When ordered Hg₀.₅Cd₀.₅S₀.₅Te₀.₅ in R3m (at the lattice parameters of HgZnSTe) is calculated with r2SCAN, the average nearest-neighbor distance ⟨d_NN⟩ is 2.539 angstrom and the mean bond length between the Cd site and its 4 nearest neighbours is 2.608 angstrom.
When L10 NiFe in P4/mmm (+1.2% shear strain between [001] and [100]) is calculated with r2SCAN, the average nearest-neighbor distance ⟨d_NN⟩ is 2.495 angstrom, the minimum distance from Fe to its nearest neighbors is 2.495 angstrom and the distance from iron to the furthest atom in its first coordination sphere is 2.516 angstrom.
When GaZn₂Sc₃ in P3̄m1 ((0001)-plane biaxial strain: +1.6%, cell clamped out of plane) is calculated with r2SCAN, the average nearest-neighbor distance ⟨d_NN⟩ is 2.844 angstrom, the minimum distance from Zn to its nearest neighbors is 2.822 angstrom and the distance from zinc to the furthest atom in its first coordination sphere is 3.414 angstrom.
We ran r2SCAN on Mn2AlB2 MAB phase in Cmmm (+3% biaxial strain in the (001) plane, other dimensions held) and found that its average nearest-neighbor distance ⟨d_NN⟩ is 2.038 angstrom, its minimum distance from B to its nearest neighbors is 1.774 angstrom and its distance from boron to the furthest atom in its first coordination sphere is 1.774 angstrom.
We ran PBEsol on Ba₂CsO₆I in R3 (remark: doubtful) and found that its average nearest-neighbor distance ⟨d_NN⟩ is 2.141 angstrom, its lattice parameter along the a axis is 6.173 angstrom and its c-axis length is 18.12 angstrom.
When CuGa2PSe2 in I-4m2 (on the lattice of CuIn2PSe2) is calculated with r2SCAN, the average nearest-neighbor distance ⟨d_NN⟩ is 2.515 angstrom and the mean bond length between the Ga site and its 4 nearest neighbours is 2.529 angstrom.
We ran HSE06 on Al2GaB2P5 in Cm (+4.5% uniaxial strain along [010], other dimensions held) and found that its average nearest-neighbor distance ⟨d_NN⟩ is 2.132 angstrom, its minimum distance from Ga to its nearest neighbors is 2.339 angstrom and its distance from gallium to the furthest atom in its first coordination sphere is 2.365 angstrom.
When Te₄Sb₃AsCl₄ in Cm ((001)-plane biaxial strain: -3%, cell clamped out of plane) is calculated with rVV10, the average nearest-neighbor distance ⟨d_NN⟩ is 2.834 angstrom, the minimum distance from Te to its nearest neighbors is 2.745 angstrom and the distance from tellurium to the furthest atom in its first coordination sphere is 3.046 angstrom.
When CdHgS2 in R3m (on the lattice of CdHgSe2) is calculated with r2SCAN, the average nearest-neighbor distance ⟨d_NN⟩ is 2.662 angstrom and the mean bond length between the S site and its 4 nearest neighbours is 2.667 angstrom.
When Al₄NPAs₂ in Amm2 (at the lattice parameters of Ga₄NPAs₂) is calculated with r2SCAN, the average nearest-neighbor distance ⟨d_NN⟩ is 2.185 angstrom and the mean first-shell distance at the Al site is 2.209 angstrom.
When AgInSiS4 in I-4 (on the lattice of AgInSiSe4) is calculated with r2SCAN, the average nearest-neighbor distance ⟨d_NN⟩ is 2.284 angstrom and the mean first-shell distance at the S site is 2.160 angstrom.
We ran r2SCAN on Rh2PtAl3 in P4/mmm (on the lattice of Rh2CuAl3) and found that its average nearest-neighbor distance ⟨d_NN⟩ is 2.561 angstrom and its mean bond length between the Pt site and its 8 nearest neighbours is 2.607 angstrom.